Computed values

- monoclinic ZrO$_2$ (space group P2$_1$/c), ($\mathrm{Cl_{O}}$–$\mathrm{Ga_{Zr}}$) defect complex: HSE06 (remark: shallow levels aren't counted) lowest stable charge -2 e
- m-HfO$_2$, ($\mathrm{C_{O}}$–$\mathrm{F_{O}}$) defect complex: HSE06 (remark: shallow levels aren't counted) lowest stable charge -1 e
- α-quartz SiO$_2$ (space group P3$_2$21), ($\mathrm{C_{Si}}$–$\mathrm{Ga_{Si}}$) defect complex: HSE06 (remark: shallow levels aren't counted) lowest stable charge -1 e
- monoclinic Ga$_2$O$_3$, ($\mathrm{C_{O}}$–$\mathrm{Si_{Ga}}$) defect complex: HSE06 (remark: shallow levels aren't counted) lowest stable charge -1 e
- wurtzite GaN (space group P63mc), Li on Ga's site next to Li on Ga's site: HSE06 (remark: Li_Ga–Li_Ga(-4) may not be converged; shallow levels aren't counted) lowest stable charge -4 e
- HfZrO4 (space group Pc), F on O's site next to Sr on Hf's site, an ordered alloy: HSE06 (remark: shallow levels aren't counted) lowest stable charge -3 e
- alpha-Al$_2$O$_3$, ($\mathrm{La_{Al}}$–$\mathrm{Zr_{Al}}$) defect complex: HSE06 (remark: some electrons of La_Al–Zr_Al(-2) may be the host's own; shallow levels aren't counted) lowest stable charge -2 e